Simulation summary

* ZrNb₂Mo [P4/mmm]: DFT-r2SCAN Re εr at 633 nm wavelength -5.6, dielectric loss factor ε″ at 633 nm wavelength 29
* Ti₂ZnSn [I4/mmm]: DFT-r2SCAN Re εr at 633 nm wavelength 3.0, dielectric loss factor ε″ at 633 nm wavelength 18
* Nb₅P₄ [I4/m]: DFT-r2SCAN Re εr at 633 nm wavelength 0.29, dielectric loss factor ε″ at 633 nm wavelength 18
* V₅Zn [Cmmm]: DFT-r2SCAN Re εr at 633 nm wavelength 0.43, dielectric loss factor ε″ at 633 nm wavelength 21
* V3Al2N [P4132]: DFT-r2SCAN Re εr at 633 nm wavelength 2.9, dielectric loss factor ε″ at 633 nm wavelength 17
* ScPt9Ga2 [P4/mmm]: DFT-r2SCAN Re εr at 633 nm wavelength 15, dielectric loss factor ε″ at 633 nm wavelength 27
* Mg₄Ir₂InGe [P6̄m2]: DFT-r2SCAN Re εr at 633 nm wavelength -3.5, dielectric loss factor ε″ at 633 nm wavelength 16
* BaRh₃Zn₂ [P6/mmm]: DFT-r2SCAN Re εr at 633 nm wavelength -9.4, dielectric loss factor ε″ at 633 nm wavelength 16
* Ti₄MoAu₃ [P4/mmm]: DFT-r2SCAN Re εr at 633 nm wavelength 2.9, dielectric loss factor ε″ at 633 nm wavelength 21
* Y₂Zn₃ [Immm]: DFT-r2SCAN Re εr at 633 nm wavelength -12, dielectric loss factor ε″ at 633 nm wavelength 13
* Ag₅In₂ [Cccm]: DFT-r2SCAN Re εr at 633 nm wavelength -17, dielectric loss factor ε″ at 633 nm wavelength 12
* SrPt₃ZnB [P6/mmm]: DFT-r2SCAN Re εr at 633 nm wavelength -7.8, dielectric loss factor ε″ at 633 nm wavelength 18
* CuGa [P6/mmm]: DFT-r2SCAN Re εr at 633 nm wavelength -12, dielectric loss factor ε″ at 633 nm wavelength 24
* Mg₃Cu₄Al₂ [C2/m]: DFT-r2SCAN Re εr at 633 nm wavelength -15, dielectric loss factor ε″ at 633 nm wavelength 26
* Y2PdCu3Al4 [P-4m2]: DFT-r2SCAN Re εr at 633 nm wavelength -9.6, dielectric loss factor ε″ at 633 nm wavelength 9.3
* Au₄Sn₂GeBi [I4/mmm]: DFT-r2SCAN Re εr at 633 nm wavelength -29, dielectric loss factor ε″ at 633 nm wavelength 23
* ZrTaN [P4/nmm]: DFT-r2SCAN Re εr at 633 nm wavelength -5.8, dielectric loss factor ε″ at 633 nm wavelength 18
* Ag₆ZnGa₅ [C2/m]: DFT-r2SCAN Re εr at 633 nm wavelength -26, dielectric loss factor ε″ at 633 nm wavelength 18
* CuAu12Al6 [R-3]: DFT-r2SCAN Re εr at 633 nm wavelength -16, dielectric loss factor ε″ at 633 nm wavelength 21
* Sc₃Mg₂Ru [P4/mmm]: DFT-r2SCAN Re εr at 633 nm wavelength -3.0, dielectric loss factor ε″ at 633 nm wavelength 16
* Y₆Al₂ON [Fm3̄m]: DFT-r2SCAN Re εr at 633 nm wavelength -0.37, dielectric loss factor ε″ at 633 nm wavelength 33
* Ba₃BiO [Pm3̄m]: r2SCAN+rVV10 Re εr at 633 nm wavelength 5.4, dielectric loss factor ε″ at 633 nm wavelength 1.2
* Nb₄SbS₈ [P6₃/mmc]: DFT-r2SCAN Re εr at 633 nm wavelength 13, dielectric loss factor ε″ at 633 nm wavelength 7.7
* Y₃Ag₃Zn₂ [P6̄2m]: DFT-r2SCAN Re εr at 633 nm wavelength -0.40, dielectric loss factor ε″ at 633 nm wavelength 16